Calculated properties

## m-hafnium(IV) oxide, B interstitial (B_i), total magnetic moment 1 μB for q = +2 and 0 μB for q = +1, metastable configuration at q = +1
HISS results
remark: one charge is never the lowest (negative U); such barriers missed their lab check, and real ones can be far lower
E_b,n (classical, CC diagram, q = +2 before capture): 0.10 eV
Marcus barrier height for electron trapping at the defect with charge +2: 0.06 eV